Computed values

Within r²SCAN+rVV10, BeAl₂Sn₂N₄ [P2₁] is found to have a net magnetization of 0.00 Bohr magnetons per atom.

Within r²SCAN+DMFT at 600 K with a fixed double counting, Sc₃TiPd₄Sb₄ [P4̄3m] (double counting: fixed, bands: r2scan, kelvin: 600) is found to have a relative DMFT spectral weight of the magnetic ions at the poorer gap edge (taken as 0 for no gap or a gap set by a wide band) of 0.00 %.

Zn₃VO₅ [Pmn2₁] was studied in r²SCAN+U, where its atomic volume equals 13.1 A^3/atom.

Within r²SCAN+U, AgFe₂CrOF₈ [Pnma] is found to have an incompressibility of 62 GPa.

Ni₃PdPtCu₃ [P4mm] was studied in DFT-LDA (remark: the magnetic order is undecided), where its net magnetization equals 0.00 Bohr magnetons per atom.

Ba3BiAs [Pnma] was studied in evGW0, where its theoretical band gap Eg equals 1.45 eV.

Within r²SCAN+rVV10, PdTiS₂ [C2/m] is found to have a ρ of 5.36 g/cm³, a formation energy with respect to competing phases of 35 meV per atom, a cohesive energy (E_coh) of 5.02 eV/atom and an electronic density of states at the Fermi level N(EF) of 0.40 per eV per atom.

SrTi₃Au₅ [P2₁/m] was studied in r2SCAN meta-GGA, where its atomic volume equals 19.7 A^3/atom.

Within r2SCAN meta-GGA, Cr3Al2C [P4132] is found to have a max. atomic moment of 2.16 μ_B, a volume magnetization μ0M of 0.34 T, an absolute value of the spin polarization at EF of 5 % and a lowest energy among non-FM spin configurations, referenced to FM of -112 meV per magnetic atom.

the RbAu (131) surface [Cmcm] was studied in r2SCAN meta-GGA, where its γ_surf equals 0.25 J/m2.

Within r²SCAN+rVV10, Sn₂MoO₇ [P2₁/c] is found to have an atomic volume of 11.8 A^3/atom.

Within r2SCAN meta-GGA, BaCaPd₂O₅ [P2₁/m] is found to have a ρ of 6.41 g/cm³, a formation energy with respect to competing phases of 125 meV per atom and a cohesive energy (E_coh) of 4.62 eV/atom.

HgBe₃O₄ [Pna2₁] was studied in r²SCAN+rVV10, where its theoretical Eg (direct) equals 2.88 eV.

Y₂ThFeC₃ [P4/mmm] was studied in r2SCAN meta-GGA, where its atomic volume equals 17.1 A^3/atom.

InCrO₃ [R3̄] was studied in r²SCAN+U, where its formation energy per atom equals -2.12 eV/atom.

HgCoS2 [R3m] was studied in r2SCAN meta-GGA, where its atomic volume equals 21.7 A^3/atom.